Computed values

According to HSE06 on r2SCAN geometries (VASP), Bi on As's site at the intrinsic stacking fault on (111) in GaAs [F-43m] (charge 0, relative to its site in the bulk) (remark: not checked against measurements) has an E_site (hexagonal stacking, 0.4 Å from the fault midplane toward the anion face) of -0.031 eV and a site energy ΔE in a hexagonal (h) stacking environment, 2.9 Å from the centre of the planar defect towards the cation-terminated face of -0.025 eV.